Computed values

| crystal | symmetry | system | functional | remark | result |
|---|---|---|---|---|---|
| InSb (F-43m) with Se on 1.56% of the Sb sites (2.3×10²⁰ cm⁻³) | - | periodic array of neutral dopants, at the undoped r2SCAN+rVV10 lattice, no spin-orbit coupling | LAK on r2SCAN geometries | not checked against measurements | shift of the valence band edge on doping (aligned at the host's cores) -0.030 eV; spectral weight kept by the valence band edge 98 %; share of the valence band edge on Se 0.4 %; shift of the conduction band edge on doping (aligned at the host's cores) -0.107 eV; spectral weight kept by the conduction band edge 90 %; share of the conduction band edge on Se 1.4 % |
| Si(110) slab with H atoms on the remaining surface sites | - | band of the rock of CH3 bonded to Si (2 modes per cell) at the reacting site after the step SiH3CH3(g) → SiH3* + CH3* (at two bonded surface atoms (bare Si and bare Si)), 1.3 nm² surface cell | PBEsol | not checked against measurements; the product may have lower forms; rough, from few k-points | infrared intensity (per cell, summed over both in-plane directions) 390 km/mol |
| low quartz (SiO2) | - | complex formed by a C-for-Si substitution and a F-for-O substitution (C_Si–F_O), spin state with total moment 0 μB for defect charge +1 and 1 μB for defect charge 0, metastable form of the defect at charge 0 | r2SCAN | - | mass-weighted displacement ΔQ between the charge states (+1/0) 2.64 amu^½ Å; largest displacement of an atom between the charge states (+1/0) 0.21 Å |
| Ge(111), with one H on each top Ge atom | - | etch step (*Ge)GeF3 + HF(g) → *GeH + GeF4(g) (HF breaking the last Ge-Ge back bond), 1.25 nm² cell | HSE06-D3(BJ)//r2SCAN+rVV10 | r2SCAN+rVV10 missed its lab check on barriers | activation barrier (from the adsorbed state) 2.23 eV; transition-state energy (relative to the separated reactants) 1.90 eV; reverse barrier (from the adsorbed products) 1.40 eV |
| wurtzite AlN | P63mc | Ca on Al's site next to Sc on Al's site, charge +1, spin 1, about Cs symmetry, nucleus: Sc with 4 N at 2.02 to 2.08 Å, part of the defect, 4.7 Å from the atom with the most spin | r2SCAN on HSE06 geometries | not checked against measurements | quadrupole coupling eQVzz/h of ⁴⁵Sc -13.0 MHz |
| SiO2 film on the Si(111) substrate | - | Si atom (bonded to 4 O at 1.60 to 1.63 Å; 3.7 Å from the defect's centre; 1.7 Å into the amorphous SiO2 from the interface) at interstitial H (charge 0; spin moment 1 μB; 2.0 Å into the amorphous SiO2 from the interface) in a stack | r2SCAN ΔSCF on HSE06 geometries | atoms' shifts narrowly missed their lab check; one small model of the interface; the mean of any spin-split line; a bond of the stack has broken; the frozen core made Si's shifts 12% too large in test molecules | core-level Si 2p binding-energy shift (relative to the same atom without the defect) 0.01 eV |
| the aqueous cleavage of the Si-Si bond of SiH-Si at a corner of a ten-atom cage cut from silicon and capped with H, as on a (111) face (a cluster model of silicon) by acid hydrolysis with H3O⁺ | - | 3 further explicit waters, etchant at 1 mol/L, an alternative to the lowest path found, dissociative path | r2SCAN-D4/SMD//B3LYP-D4 | this method missed its lab check; rough, as a constrained structure stands in for a saddle; probably too high, as the hydronium must stay beside the bond | Gibbs energy barrier at 25 °C (largest rise from the reactants or any minimum reached first) 203.9 kJ/mol |
| surface reaction ZrF4* + AlCl2* → AlCl2F* + ZrF3* on an Al-terminated (110) slab of D0_23 ZrAl3 | - | - | r2SCAN+rVV10//rev-vdW-DF2 | the same calculation in rev-vdW-DF2 missed its lab check | activation barrier from the separately adsorbed reactants 0.72 eV |
| InGaAs2 | - | recoiling As atom, CuAu-ordered zinc blende structure, bonded to 2 Ga and 2 In, 144-atom cell at 0 K, kicked along [1 -0.47 -0.69], 56° from pointing at a bonded neighbour, on a line that passes 1.2 Å from the In atom 4.8 Å ahead, one trajectory after a recoil of 13.1 eV | r2SCAN molecular dynamics | - | kinetic energy of the struck atom (at 6.9 fs) 12.49 eV; kinetic energy of the struck atom (at 8.88 fs) 12.17 eV; kinetic energy of the struck atom (at 12.93 fs) 11.45 eV; kinetic energy of the struck atom (at 19.25 fs) 10.44 eV; kinetic energy of the struck atom (at 28.09 fs) 9.53 eV; kinetic energy of the struck atom (at 39.73 fs) 8.19 eV |
| initially adsorbate-free W(110) slab with O added at an areal density of 21.2 nm⁻² | - | recoil ejection of O from the surface, primary knock-on atom O in the topmost position, 1 O–W bond to the slab, directed along the normal toward vacuum, 0.85 nm² cell, 0 K | r2SCAN molecular dynamics | not checked against measurements | outward kinetic energy left to the O once it has escaped (estimated after a recoil of 9.18 eV) 0.14 eV; outward kinetic energy left to the O once it has escaped (estimated after a recoil of 11.61 eV) 2.98 eV |
| substitutional Zr at the Si site 0.4 Å below the Sc-terminated ScSi(010) surface | - | lattice parameters c < a < b | BEEF-vdW on rescaled rev-vdW-DF2 geometries | the same calculation in rev-vdW-DF2 missed its lab check on pure metals; not fully relaxed; reference state: run without spin, though it may be magnetic | segregation energy (from the like site 5.4 Å deep, negative if this site is favored) -0.70 eV |
| GaN | - | complex formed by a Ca-for-Ga substitution and a Mn-for-Ga substitution (Ca_Ga–Mn_Ga), M_tot = 3 μ_B at q = 0, M_tot = 4 μ_B at q = -1 | DD-r2SCAN | such values missed their lab check | emission width at 0 K (electron capture at charge 0) 0.52 eV; emission width at 0 K (hole capture at charge -1) 0.42 eV |
| free-standing BiOCl monolayer with an Au adatom | - | - | rev-vdW-DF2 | the same atoms are lower as another defect; its spin or shape changed in this method; such values missed their lab check | transition level above valence band (+1/-1) 2.52 eV; transition level below conduction band (+1/-1) 0.24 eV; transition level relative to the vacuum level (+1/-1) -5.14 eV |
| P42/nmc tetragonal Hf0.25Zr0.75O2, Mg on 3.12% of cation sites, compensating O vacancies on 1.56% of O sites | - | cell and ions relaxed to zero stress, single Zr24Hf7MgO63 SQS cell | PBEsol | the same calculation in r2SCAN+rVV10 missed its lab check | energy relative to the polar Pca21 phase 24.9 meV per formula unit |
| H2O(ads) → OH(ads) + H(ads) on Mo(321) at a PhEt precoverage of 1.2 nm⁻² | - | 1.67 nm² cell, PhEt: ethylbenzene | harmonic transition-state theory on optB88-vdW//rev-vdW-DF2 | the same calculation in rev-vdW-DF2 missed its lab check on clean surfaces' barriers; any barrier to entering the layer is left out | log10 of the reaction probability per collision from the gas (300 °C, if the layer doesn't block it) 0.0 |
| tetragonal (P42/nmc) HfO2 with Lu on 6.25% of the cation sites and compensating vacancies on 1.56% of the O sites | - | clamped to the polar phase's (111) plane at +2% biaxial strain, in its own lowest orientation, one quasi-random Hf30Lu2O63 cell | LDA | not checked against measurements; the tetragonal cell is distorted, and is tetragonal only on average | mean optical permittivity 5.08 |